Calculated properties

orthorhombic MgNi2H3 in #64 | DFT-r2SCAN | partial charge on hydrogen from Bader analysis -0.42 e
Cs2CrH5 in P4/mmm | DFT-r2SCAN | partial charge on hydrogen from Bader analysis -0.58 e